Calculated properties

Compound & Symmetry & Method & Result \\
\hline
ZnAgY & #194 & DFT-r2SCAN & average Bader charge of Y 1.66 e; average Bader charge of Ag -1.15 e; average Bader charge of Zn -0.52 e \\
GdWO4I & C2/m & DFT-r2SCAN & EFG tensor eigenvalue V$_{zz}$ for I 15.8 ×10²¹ V/m²; (V$_{xx}$ − V$_{yy}$)/V$_{zz}$ at the I site 0.10; I NQCC (absolute value) 263 MHz; highest nuclear quadrupole resonance frequency of iodine 78.7 MHz \\
RhPbLiF$_6$ & #163 & DFT-r2SCAN & formation energy -2.4 eV per atom \\
PaAc3Rb3Se8 & R-3m & r2SCAN+rVV10 & atomic volume 37 Å^3/atom \\